Computed values

| Compound | Symmetry | Case | Theory | Result |
|---|---|---|---|---|
| MnFe$_{4}$N$_{5}$ | I-4, tetragonal | j: 1.1, double counting: following, bands: r2scan, kelvin: 600 | r2SCAN+DMFT at 600 K with J = 1.1 eV | percentage of magnetic-ion-derived states at the poorer edge of the DMFT gap E$_{g}$, reported as 0 if E$_{g}$ is zero or set by a wide band 0.00 % |
| NbCO$_{4}$ | P4$_{2}$/mnm, tetragonal | - | r2SCAN+rVV10 | cell volume per atom 13.3 Å³ per atom |